Calculated properties

Q: What does r2SCAN meta-GGA give for a Zn atom (with a share of the trapped electrons; neighbours O at 1.94, 1.97 and 2.04 Å; nearest metal In at 2.66 Å; 1.74 Å from the defect) at an O vacancy (charge 0; the missing O was bonded to 2 In, 1 Ga and 1 Zn; nearest metals Zn at 1.7 Å, In at 2.1 Å, In at 2.1 Å, Ga at 2.5 Å and In at 3.3 Å) in a-In–Ga–Zn–O with cation ratio In:Ga:Zn = 1:2:1 (remark: a learned potential made the glass)?
A: The excess s-electron population in the atomic sphere over that of the same atom in the absence of the defect is 0.05.

Task: estimate the r²SCAN ΔSCF on r²SCAN+rVV10 geometries result for a C atom (in C3H9Si; bonded to 3 H and Si; one of 3 alike) of the adsorbed product of the step SiMe3(NMe2) → SiMe3* + NMe2* on bare Au(111) surface (adsorption density 0.86 nm⁻²) (remark: its lab check passed, but had no case like this; the real surface's full reconstruction is left out; the product may have lower forms).
Answer: C 1s core-level binding energy relative to E_F (calibrated against one experimental peak) 283.56 eV

Q: What does r²SCAN+rVV10 on rescaled r²SCAN geometries give for one P atom captured by the Ti monovacancy in titanium nitride (TiN) in No. 225 (relative to the defect-free crystal, P adjacent to 3 N, PH3 as P source and H2 as by-product, pure Ti as reservoir for the removed Ti) (remark: not checked against measurements)?
A: The heat of solution without zero-point correction is 6.24 eV and the ΔE_sol (with r2SCAN ZPE correction) is 6.07 eV.

Q: What does r2SCAN meta-GGA give for an extra Cd atom in porous organosilicate glass (SiCOH) with two methyl groups to three Si (q = +1, ensemble mean over amorphous models, lowest-energy site in each) (remark: the glass is a bond-switching model)?
A: The electrons lost by Cd according to Bader charge analysis is 0.82 e and the total spin moment of the cell is 1 Bohr magnetons.

Q: What does r²SCAN on r²SCAN+rVV10 geometries give for a C atom (bonded to 2 H, O and C; one of 4 alike) of intact adsorbed Si(OEt)4 on bare Al(111) surface (adsorption density 0.91 nm⁻²)?
A: The Bader effective charge of carbon in the ground state is 0.50 e and the initial-state ΔBE(C 1s) range across like atoms (max − min) is 0.27 eV.

Q: What does r²SCAN on r²SCAN+rVV10 geometries give for an N atom (in H3NSi3; bonded to 3 Si, and to Pt of the surface) of reacted trisilylamine (split into H3NSi3 (on Pt) and 6 × H (on Pt)) on bare Pt(111) surface (adsorption density 0.94 nm⁻²) (remark: other products may be lower)?
A: The Bader effective charge of nitrogen in the ground state is -2.13 e, the Bader charge on core-ionised N, counting the hole's positive charge is -1.73 e and the ΔN_Bader of the adsorbate (core-hole state minus ground state, overestimates charge transfer) is 0.92.

Q: What does LAK on r²SCAN+rVV10 geometries give for hexagonal 2H-MoTe2 (P63/mmc) with Te sites 1% occupied by Se (2.6×10²⁰ dopants/cm³) (bulk layered compound, periodic impurities in the neutral charge state, lattice vectors from r2SCAN+rVV10 before doping, SOC off) (remark: not checked against measurements)?
A: The valence-band shift ΔE_v relative to the undoped crystal, aligned at the host cores is 0.003 eV, the remaining spectral weight at the top of the valence band is 100 %, the Se share of the VB edge is 0.3 %, the change in CBM energy due to doping, with the host atom cores as reference is 0.004 eV, the conduction-band-edge spectral weight after doping is 100 % and the CBM weight on Se is 0.2 %.

Task: estimate the r2SCAN meta-GGA result for Rh at the Σ9 (114)[1-10] symmetric tilt grain boundary in bcc Mo (most stable site, one solute atom per 0.84 nm²).
Answer: closest Rh-Mo separation at the solute atom 2.51 Å, Q_Bader(Rh solute) -1.17 e and V_Vor(Rh solute) 14.8 Å³

Task: estimate the HSE06 hybrid DFT result for Ga vacancy near the pseudomorphic Al0.25Ga0.75N/GaN(0001) interface (GaN (000-1) N-face against Al0.25Ga0.75N, interface 2, 1.0 Å into Al0.25Ga0.75N, site bonded to 4 N) (remark: one site in one model; the defect moves or rebonds away from this site; not converged with the cell's size; a broken-symmetry spin state; this method missed its lab check).
Answer: Hubbard U of the defect level, U_eff, with q = +2 as the middle charge state -0.40 eV

Q: What does r2SCAN meta-GGA give for phosphorus on the carbon sublattice at the C-core Lomer dislocation in silicon carbide (SiC) in No. 216 (Burgers vector 1/2⟨110⟩, line along ⟨110⟩, glide plane (001), core structure: 5/7 ring, one defect per 12.3 Å of line) (remark: the crystal between the cell's cores is strongly sheared)?
A: The distance between phosphorus and its closest atom in the bulk, charge +1 is 2.15 Å and the Lowdin charge of P, bulk defect in charge state +1 is -0.09 e.

Q: What does HSE06-D3//r²SCAN+rVV10 give for BCl3 over fluorinated c-In2O3(111) (bixbyite, 10.1 F per nm²) (adsorbed without dissociation, 0.56/nm²) (remark: not checked against measurements; one of several forms of this termination; a bond of the surface opens)?
A: The adsorption energy (negative if bound) is -1.70 eV.

Q: What does TASK give for an O vacancy near the interface of amorphous SiO2 on β-Ga2O3(010) (2.4 Å into the β-Ga2O3 from interface 1, at a site bonded to 4 Ga) (remark: one site in one model; a metastable level in HSE06; the same calculation in HSE06 missed its lab check)?
A: The ε(+2/+1) − E_VBM(β-Ga2O3) is 2.99 eV and the ε(+1/0) − E_VBM(β-Ga2O3) is 2.23 eV.